HSEsol predicts that a sheet of BaBi2O4 has a conduction band minimum below the vacuum level of 1.72 eV.
PW91 gives a monoclinic hafnium(IV) oxide(010) slab (P2$_1$/c) (7.8 Å slab) (remark: doubtful: the cell's symmetry or starting geometry may have kept it from a lower structure) a calculated band-gap energy of 1.89 eV. Experimentally, bulk HfO2 (monoclinic, P21/c) has a band gap of 5.8 eV.